DFT results

Ba2DyTaO6 (I4/m) by GGA-PBEsol -> rise of pressure for each kelvin at fixed volume and 300 K by PBEsol 4.10 MPa/K, spread of the thermal expansion among the three axes at 300 K by PBEsol 24.6 10⁻⁶/K
orthorhombic Ge2 La1 Pd1 (Cmcm, No. 63) by GGA-PBEsol -> rise of pressure for each kelvin at fixed volume and 300 K by PBEsol 3.30 MPa/K
cubic Os1 Sb1 Zr1 (F-43m, No. 216) by GGA-PBEsol -> rise of pressure for each kelvin at fixed volume and 300 K by PBEsol 3.55 MPa/K, absolute value of the change of pressure for each kelvin at fixed volume and 300 K by PBEsol 3.55 MPa/K
tetragonal Hf3 Si2 (P4/mbm, No. 127) by GGA-PBEsol -> rise of pressure for each kelvin at fixed volume and 300 K by PBEsol 3.23 MPa/K, absolute value of the mean linear thermal expansion at 300 K by PBEsol 7.3 10⁻⁶/K
Pr2PbN (P63/mmc) by GGA-PBEsol -> rise of pressure for each kelvin at fixed volume and 300 K by PBEsol 2.37 MPa/K
ScNi4H4 (I4/m) by GGA-PBEsol -> rise of pressure for each kelvin at fixed volume and 300 K by PBEsol 7.18 MPa/K
cubic Ho1 La1 Zn2 (Fm-3m, No. 225) by GGA-PBEsol -> rise of pressure for each kelvin at fixed volume and 300 K by PBEsol 2.16 MPa/K, absolute value of the change of pressure for each kelvin at fixed volume and 300 K by PBEsol 2.16 MPa/K
cubic Ag6 Cd1 Zn1 (Fm-3m, No. 225) by GGA-PBEsol -> rise of pressure for each kelvin at fixed volume and 300 K by PBEsol 6.30 MPa/K
tetragonal B2 C2 La1 (I4/mcm, No. 140) by GGA-PBEsol -> rise of pressure for each kelvin at fixed volume and 300 K by PBEsol 2.32 MPa/K
tetragonal Ge1 Th2 (I4/mcm, No. 140) by GGA-PBEsol -> rise of pressure for each kelvin at fixed volume and 300 K by PBEsol 1.93 MPa/K, absolute value of the change of pressure for each kelvin at fixed volume and 300 K by PBEsol 1.93 MPa/K
rhombohedral S3 Y2 (R-3c, No. 167) by GGA-PBEsol -> rise of pressure for each kelvin at fixed volume and 300 K by PBEsol 1.31 MPa/K, absolute value of the change of pressure for each kelvin at fixed volume and 300 K by PBEsol 1.31 MPa/K
tetragonal I2 Li1 Tl1 (I4/mcm, No. 140) by GGA-PBEsol -> rise of pressure for each kelvin at fixed volume and 300 K by PBEsol 2.79 MPa/K
orthorhombic B1 N1 Nb2 (Cmcm, No. 63) by GGA-PBEsol -> rise of pressure for each kelvin at fixed volume and 300 K by PBEsol 5.15 MPa/K
CrB-type NbB by GGA-PBEsol -> rise of pressure for each kelvin at fixed volume and 300 K by PBEsol 3.98 MPa/K
cubic Ba1 Bi6 Nd1 (Fm-3m, No. 225) by GGA-PBEsol -> rise of pressure for each kelvin at fixed volume and 300 K by PBEsol 3.61 MPa/K, adiabatic warming under pressure at 300 K by PBEsol 14.9 K/GPa
MgIn (P4/mmm) by GGA-PBEsol -> rise of pressure for each kelvin at fixed volume and 300 K by PBEsol 3.44 MPa/K, adiabatic warming under pressure at 300 K by PBEsol 12.9 K/GPa